First-principles data

crystal  space group  case  functional  remark  result
trigonal ordered Rb<sub>0.5</sub>K<sub>0.5</sub>AgTe  P-3m1  Mn<sub>Ag</sub> center, 1 in every 8 substituted  r²SCAN+rVV10  -  substitution energy 0.88 eV
Al<sub>3</sub>Ga<sub>2</sub>Zr  -  (001) surface slab, roughly 12 angstroms thick, using the ordered phase's crystallographic axes  DFT (PBEsol)  -  average DOS within approximately ±0.2 eV of the Fermi level 0.350 states/eV per atom
tetragonal H<sub>4</sub>PtRb<sub>2</sub>  P4<sub>2</sub>/mnm  V<sub>Rb</sub> (q = 0) center, 56-atom supercell  DSH  -  calculated maximum gap around the Fermi energy 4.711 eV; calculated electronic gap between occupied and empty levels 1.016 eV; net spin magnetization integrated over the cell 1 μ_B; largest local spin magnetic moment μ<sub>spin</sub> 0.127 μ_B
PtPd9Ag2  P4/mmm  -  DFT (r2SCAN)  -  cell length a 3.928 Å; c-axis lattice parameter 11.89 Å
rhombohedral Be<sub>17</sub>Hf<sub>2</sub>  R-3m  V<sub>Hf</sub> (q = 0) center, 38-site supercell, μ_Be at the Be-rich limit  optB86b-vdW  doubtful: it includes the strain energy of another functional's geometry  formation enthalpy 2.41 eV
rhombohedral AlIn<sub>4</sub>N<sub>3</sub>P<sub>2</sub>  R3m  -  DFT (r2SCAN)  -  enthalpy of formation -0.18 eV atom⁻¹
tetragonal P<sub>2</sub>ScZr  P4/mmm  B<sub>P</sub> center (next to 2 Sc and 4 Zr), 1 in every 16 substituted  DFT (r2SCAN)  -  cell length a 3.734 Å; c-axis lattice parameter 5.275 Å; doped-site bond distance d<sub>avg</sub>, averaged over the 6 nearest neighbours 2.497 Å; volume change per atom -1.105 %
rhombohedral Al<sub>2</sub>Mo<sub>3</sub>W<sub>2</sub>  R-3m  -  hybrid DFT (HSE06)  -  average DOS within approximately ±0.4 eV of the Fermi level 0.549 states/eV per atom; mixing enthalpy with respect to R-3m Al<sub>2</sub>W<sub>5</sub> and R-3m Al<sub>2</sub>Mo<sub>5</sub> -39.10 meV per atom
rhombohedral ordered Mg<sub>0.25</sub>Zn<sub>0.75</sub>Rh(11-20) surface  R-3m  t<sub>film</sub> = 8.5 Å  DFT (PBEsol)  -  E<sub>surf</sub> 1.91 J/m2
tetragonal La<sub>5</sub>PSe<sub>4</sub>  I4/mmm  -  DFT (r2SCAN)  -  enthalpy of formation -2.20 eV atom⁻¹
rhombohedral CoFe<sub>4</sub>Ge<sub>2</sub>  R-3m  Co<sub>Fe</sub> (q = 0) center (next to 3 Co, 7 Fe and 4 Ge), 28-atom host supercell, chemical potentials taken from the elemental phases  MACE-MPA-0 (machine-learned potential)  -  formation enthalpy -0.12 eV
trigonal As<sub>2</sub>BiY<sub>3</sub>(10-10) surface  P-3m1  t<sub>film</sub> = 7.2 Å  hybrid DFT (HSE06)  doubtful: this k-mesh is coarse for a metal  ionization potential (IP) 4.14 eV
tetragonal Cu<sub>4</sub>NbTi<sub>4</sub>W<sub>3</sub>  I4mm  -  DFT (r2SCAN)  -  enthalpy of formation -0.11 eV atom⁻¹
tetragonal As<sub>2</sub>Ni<sub>7</sub>Ta  I4/mmm  -  MACE-MPA-0 (machine-learned potential)  -  enthalpy of formation -0.26 eV atom⁻¹
rhombohedral AgAu<sub>2</sub>RhSc<sub>4</sub>  R-3m  -  DFT (PBEsol)  -  calculated VBM–CBM gap 0.00 eV
Ca2PtGe2  C2/m  neutral Ge-on-Pt antisite, 30-atom cell  hybrid DFT (HSE06)  -  average DOS within approximately ±0.4 eV of the Fermi level 0.284 states/eV per atom